First-principles data

Ga2AlAs3 (P31m) by r2SCAN → mean electron effective mass 0.09 electron masses
YCuF6 (R-3), neutral O interstitial, 32-atom cell by DD-PBE0 → theoretical gap between filled and empty levels 4.215 eV, net spin moment of the cell 8 μB, largest spin moment on one atom 1.390 μB
Ca4Pd2N (I4/mmm), (100) surface, 11.7 Å film by PBEsol (remark: doubtful: the k-mesh, or the interpolation on it, may be too coarse) → density of states within about 0.2 eV of the Fermi level 0.436 states/eV per atom
ordered BeCu$_{2}$Sn$_{0.5}$Ge$_{0.5}$S$_{4}$ (C2) by r2SCAN → mean distance from Ge to its 4 nearest neighbours 2.267 Å, mean distance from Sn to its 4 nearest neighbours 2.411 Å